Calculated properties

1. AlEt3 adsorbed on hydroxylated monoclinic HfO2(-111), with 2.3 terminal OH and 2.3 bridging OH per nm², coverage 0.76 per nm², intact: r2SCAN+rVV10 (remark: a bond of the surface opens) deformation energy of the surface 0.81 eV, deformation energy of the adsorbate 0.91 eV, interaction energy of the deformed adsorbate and surface -3.97 eV, nonlocal dispersion term of the adsorption energy -0.67 eV
2. 1,2,4-triazole adsorbed on Ru(0001), with a quarter layer of O in hcp hollows (2×2), molecularly adsorbed at 0.99 per nm²: r2SCAN+rVV10 deformation energy of the surface 0.08 eV, deformation energy of the adsorbate 0.05 eV, interaction energy of the deformed adsorbate and surface -1.93 eV, nonlocal dispersion term of the adsorption energy -0.39 eV
3. adsorbed BCl$_3$ on clean GaN(10-10), molecularly adsorbed at 1.01 per nm²: r2SCAN+rVV10 (remark: at best metastable, as a reacted form is lower in r2SCAN+rVV10) deformation energy of the surface 0.02 eV, deformation energy of the adsorbate 0.03 eV, interaction energy of the deformed adsorbate and surface -0.70 eV, nonlocal dispersion term of the adsorption energy -0.34 eV, zero-point energy change on adsorption 0.01 eV, highest harmonic wavenumber of the adsorbate 970 cm-1
4. Ta(NtBu)(NEt2)3 adsorbed on bare Ge(100), with buckled dimers (p(2×2)), molecularly adsorbed at 0.39 per nm²: r2SCAN+rVV10 deformation energy of the surface 1.25 eV, deformation energy of the adsorbate 1.51 eV, interaction energy of the deformed adsorbate and surface -4.72 eV, nonlocal dispersion term of the adsorption energy -1.20 eV
5. adsorption of NH$_3$ on GaAs(100)-(2×2) with As–As dimers, each bonded to one H, molecularly adsorbed at 0.78 per nm²: r2SCAN+rVV10 deformation energy of the surface 0.01 eV, deformation energy of the adsorbate 0.00 eV, interaction energy of the deformed adsorbate and surface -0.35 eV, nonlocal dispersion term of the adsorption energy -0.12 eV, zero-point energy change on adsorption 0.04 eV, highest harmonic wavenumber of the adsorbate 3570 cm-1
6. RuCp2 adsorbed on hydroxylated anatase TiO2(001), with 4.7 terminal OH per nm², coverage 0.78 per nm², intact: r2SCAN+rVV10 (remark: the real surface's reconstruction is left out) deformation energy of the surface 0.06 eV, deformation energy of the adsorbate 0.03 eV, interaction energy of the deformed adsorbate and surface -0.87 eV, nonlocal dispersion term of the adsorption energy -0.39 eV
7. AsH$_3$ on hydroxylated rutile SnO$_2$(110) (4.7 terminal OH, 4.7 bridging OH per nm²), molecularly adsorbed at 0.78 per nm²: r2SCAN+rVV10 deformation energy of the surface 0.02 eV, deformation energy of the adsorbate 0.00 eV, interaction energy of the deformed adsorbate and surface -0.28 eV, nonlocal dispersion term of the adsorption energy -0.16 eV, zero-point energy change on adsorption 0.03 eV, highest harmonic wavenumber of the adsorbate 2218 cm-1
8. Hf(NMe2)4 adsorbed on bare wurtzite ZnO(10-10), coverage 0.54 per nm², intact: r2SCAN+rVV10 deformation energy of the surface 1.90 eV, deformation energy of the adsorbate 3.96 eV, interaction energy of the deformed adsorbate and surface -9.88 eV, nonlocal dispersion term of the adsorption energy -1.09 eV
9. MoCl$_5$-adsorbed α-quartz SiO$_2$ (0001) surface, 9.7 geminal silanol groups/nm², molecularly adsorbed at 0.70 per nm²: r2SCAN+rVV10 deformation energy of the surface 0.36 eV, deformation energy of the adsorbate 0.45 eV, interaction energy of the deformed adsorbate and surface -1.69 eV, nonlocal dispersion term of the adsorption energy -0.43 eV, zero-point energy change on adsorption 0.02 eV, highest harmonic wavenumber of the adsorbate 409 cm-1
10. Hf(NMe2)4 adsorbed on bare TiN(111), ending in Ti, molecularly adsorbed at 0.68 per nm²: r2SCAN+rVV10 (remark: the slab's magnetism is unchecked; the slab's magnetism is probably much exaggerated; at best metastable, as a reacted form is lower in r2SCAN+rVV10) deformation energy of the surface 0.13 eV, deformation energy of the adsorbate 1.57 eV, interaction energy of the deformed adsorbate and surface -5.05 eV, nonlocal dispersion term of the adsorption energy -1.18 eV
11. Ta(NtBu)(NEt2)3 adsorbed on fluorinated α-Al2O3(0001), with 15.3 bridging F per nm², coverage 0.73 per nm², intact: r2SCAN+rVV10 deformation energy of the surface 0.00 eV, deformation energy of the adsorbate 0.04 eV, interaction energy of the deformed adsorbate and surface -0.84 eV, nonlocal dispersion term of the adsorption energy -0.78 eV
12. CF4 adsorbed on hydroxylated monoclinic ZrO2(-111), with 4.5 bridging OH per nm², coverage 0.75 per nm², intact: r2SCAN+rVV10 deformation energy of the surface 0.00 eV, deformation energy of the adsorbate 0.01 eV, interaction energy of the deformed adsorbate and surface -0.39 eV, nonlocal dispersion term of the adsorption energy -0.22 eV, zero-point energy change on adsorption 0.02 eV, highest harmonic wavenumber of the adsorbate 1269 cm-1
13. hexafluoroacetylacetone (enol) adsorbed on Si0.5Ge0.5(100), with OH on each dimer's Si and H on its Ge, on alternate sides of the row, molecularly adsorbed at 0.82 per nm²: r2SCAN+rVV10 (remark: one random arrangement of the alloy; at best metastable, as a reacted form is lower in r2SCAN+rVV10) deformation energy of the surface 0.04 eV, deformation energy of the adsorbate 0.02 eV, interaction energy of the deformed adsorbate and surface -0.69 eV, nonlocal dispersion term of the adsorption energy -0.33 eV
14. clean C54-TiSi$_2$(001) with adsorbed SiHCl$_3$, molecularly adsorbed at 0.64 per nm²: r2SCAN+rVV10 (remark: the thin slab distorts; the surface is metastable, as it has a lower form; at best metastable, as a reacted form is lower in r2SCAN+rVV10) deformation energy of the surface 0.07 eV, deformation energy of the adsorbate 0.07 eV, interaction energy of the deformed adsorbate and surface -0.94 eV, nonlocal dispersion term of the adsorption energy -0.36 eV, zero-point energy change on adsorption 0.00 eV, highest harmonic wavenumber of the adsorbate 2301 cm-1
15. AlCl3 on a fluorinated bixbyite Y2O3(111) slab with 3.1 F in bridging sites per nm², 0.52 intact molecules per nm²: r2SCAN+rVV10 deformation energy of the surface 0.65 eV, deformation energy of the adsorbate 0.81 eV, interaction energy of the deformed adsorbate and surface -5.07 eV, nonlocal dispersion term of the adsorption energy -0.37 eV, zero-point energy change on adsorption 0.04 eV, highest harmonic wavenumber of the adsorbate 752 cm-1
16. SiMe4 adsorbed on 4H-SiC(0001), with one OH on each top Si atom, molecularly adsorbed at 1.02 per nm²: r2SCAN+rVV10 (remark: an idealized termination) deformation energy of the surface 0.00 eV, deformation energy of the adsorbate 0.01 eV, interaction energy of the deformed adsorbate and surface -0.36 eV, nonlocal dispersion term of the adsorption energy -0.27 eV
17. adsorbed H$_2$ on bare Mo(110), molecularly adsorbed at 0.89 per nm²: r2SCAN+rVV10 (remark: at best metastable, as a reacted form is lower in r2SCAN+rVV10) deformation energy of the surface 0.04 eV, deformation energy of the adsorbate 0.23 eV, interaction energy of the deformed adsorbate and surface -0.77 eV, nonlocal dispersion term of the adsorption energy -0.07 eV, zero-point energy change on adsorption 0.08 eV, highest harmonic wavenumber of the adsorbate 2539 cm-1
18. C$_2$H$_6$ adsorbed on Cl-terminated Si(100)-(2×1) with one Cl per dimer atom, molecularly adsorbed at 0.85 per nm²: r2SCAN+rVV10 deformation energy of the surface 0.00 eV, deformation energy of the adsorbate 0.00 eV, interaction energy of the deformed adsorbate and surface -0.17 eV, nonlocal dispersion term of the adsorption energy -0.12 eV
19. Sn(NMe2)4 adsorbed on bare β-Ga2O3(010), molecularly adsorbed at 0.73 per nm²: r2SCAN+rVV10 (remark: partly dissociated, with a bond stretched by over 18%; the surface is metastable, as it has a lower form) deformation energy of the surface 1.90 eV, deformation energy of the adsorbate 3.14 eV, interaction energy of the deformed adsorbate and surface -9.94 eV, nonlocal dispersion term of the adsorption energy -1.07 eV
20. H$_2$O/freestanding 1L-MoS$_2$ with V_S in the top S plane at a concentration of 1 per 16 sites of that plane, molecularly adsorbed at 0.72 per nm²: r2SCAN+rVV10 deformation energy of the surface 0.00 eV, deformation energy of the adsorbate 0.00 eV, interaction energy of the deformed adsorbate and surface -0.22 eV, nonlocal dispersion term of the adsorption energy -0.11 eV, zero-point energy change on adsorption 0.02 eV, highest harmonic wavenumber of the adsorbate 3876 cm-1
21. SiMe3(NMe2) adsorbed on amorphous InGaZnO4 with 6.9 OH per nm², molecularly adsorbed at 0.86 per nm²: r2SCAN+rVV10 (remark: one small patch, and a learned potential made the glass; the surface is metastable, as it has a lower form) deformation energy of the surface 0.29 eV, deformation energy of the adsorbate 0.10 eV, interaction energy of the deformed adsorbate and surface -1.40 eV, nonlocal dispersion term of the adsorption energy -0.52 eV
22. HexSH adsorbed on β-Si3N4(0001) with 6.0 NH2 and 6.0 NH per nm², coverage 0.67 per nm², intact: r2SCAN+rVV10 deformation energy of the surface 0.01 eV, deformation energy of the adsorbate 0.03 eV, interaction energy of the deformed adsorbate and surface -0.68 eV, nonlocal dispersion term of the adsorption energy -0.40 eV
23. adsorbed AsH$_3$ on clean Cu$_2$O(111), molecularly adsorbed at 0.81 per nm²: r2SCAN+rVV10 (remark: distant slab atoms move, so it may depend on the cell's size; the surface is metastable, as it has a lower form) deformation energy of the surface 0.28 eV, deformation energy of the adsorbate 0.09 eV, interaction energy of the deformed adsorbate and surface -1.68 eV, nonlocal dispersion term of the adsorption energy -0.19 eV, zero-point energy change on adsorption 0.07 eV, highest harmonic wavenumber of the adsorbate 2256 cm-1
24. adsorbed MoO$_2$Cl$_2$ on clean NiAl(110), molecularly adsorbed at 1.08 per nm²: r2SCAN+rVV10 deformation energy of the surface 0.62 eV, deformation energy of the adsorbate 4.98 eV, interaction energy of the deformed adsorbate and surface -8.29 eV, nonlocal dispersion term of the adsorption energy -0.54 eV, zero-point energy change on adsorption 0.01 eV, highest harmonic wavenumber of the adsorbate 735 cm-1
25. adsorbed BCl$_3$ on bare Pt(111), molecularly adsorbed at 0.94 per nm²: r2SCAN+rVV10 deformation energy of the surface 0.18 eV, deformation energy of the adsorbate 1.93 eV, interaction energy of the deformed adsorbate and surface -3.36 eV, nonlocal dispersion term of the adsorption energy -0.53 eV, zero-point energy change on adsorption 0.00 eV, highest harmonic wavenumber of the adsorbate 780 cm-1
26. W(CO)6 adsorbed on a free monolayer of h-BN, coverage 0.74 per nm², intact: r2SCAN+rVV10 deformation energy of the surface 0.00 eV, deformation energy of the adsorbate 0.01 eV, interaction energy of the deformed adsorbate and surface -0.40 eV, nonlocal dispersion term of the adsorption energy -0.29 eV
27. HfCl$_4$* on hexagonal La$_2$O$_3$(0001) hydroxylated to 10.0 OH per nm², molecularly adsorbed at 0.83 per nm²: r2SCAN+rVV10 (remark: one of several forms of this termination; the surface is metastable, as it has a lower form; a bond of the surface opens) deformation energy of the surface 2.65 eV, deformation energy of the adsorbate 2.26 eV, interaction energy of the deformed adsorbate and surface -8.84 eV, nonlocal dispersion term of the adsorption energy -0.59 eV, zero-point energy change on adsorption 0.02 eV, highest harmonic wavenumber of the adsorbate 308 cm-1
28. B(OMe)3 adsorbed on bare Cu(111), molecularly adsorbed at 1.14 per nm²: r2SCAN+rVV10 deformation energy of the surface 0.01 eV, deformation energy of the adsorbate 0.04 eV, interaction energy of the deformed adsorbate and surface -0.81 eV, nonlocal dispersion term of the adsorption energy -0.51 eV
29. CoCp(CO)2 adsorbed on bare RuAl(110), coverage 1.00 per nm², intact: r2SCAN+rVV10 deformation energy of the surface 0.30 eV, deformation energy of the adsorbate 3.47 eV, interaction energy of the deformed adsorbate and surface -7.66 eV, nonlocal dispersion term of the adsorption energy -0.78 eV
30. HCOOH/AlN(0001) with NH$_2$ and NH$_3$ on the top-layer Al atoms in a 3:1 ratio, molecularly adsorbed at 1.00 per nm²: r2SCAN+rVV10 (remark: the slab has an unscreened polarization field; at best metastable, as a reacted form is lower in r2SCAN+rVV10) deformation energy of the surface 0.16 eV, deformation energy of the adsorbate 0.14 eV, interaction energy of the deformed adsorbate and surface -0.94 eV, nonlocal dispersion term of the adsorption energy -0.16 eV, zero-point energy change on adsorption 0.01 eV, highest harmonic wavenumber of the adsorbate 2990 cm-1